{"compound": "Ni₃Cu₃Sn₂", "space_group": "No. 25", "system": "(001) in-plane biaxial strain of +1%, no out-of-plane cell relaxation", "method": "DFT (PBE)", "DOS within ~0.2 eV of EF [states/eV per atom]": 0.560, "energy relative to the unstrained structure [meV atom⁻¹]": 2.284}
{"compound": "Ca₃Hf₃Cd₂C₂", "space_group": "No. 115", "system": "+1.5% biaxial strain parallel to (001)", "method": "DFT (PBEsol)", "remark": "doubtful: the average over energy may be far from the value at the Fermi level itself, and can even change the other way", "DOS within ~0.2 eV of EF [states/eV per atom]": 0.866}